V_O with added F near the a-SiO₂/a-InGaZnO₄ interface, 6.3 Å into the amorphous InGaZnO4 from interface 2; HSE06 (remark: one site in one model; an unsure charge correction; a lower structure may be missing; not checked against measurements); Eb(F) referenced to F interstitial 5.1 Å inside a-InGaZnO₄, bound > 0, EF = EV of a-InGaZnO₄: -1.42 eV; fluorine binding energy with respect to interstitial F 5.1 Å into amorphous InGaZnO₄ (positive = bound), Fermi level in the middle of the amorphous InGaZnO₄ band gap: 1.21 eV; binding energy versus interstitial F 5.1 Å into amorphous InGaZnO₄, positive if bound, n-type limit with EF at the a-InGaZnO₄ CBM: 1.61 eV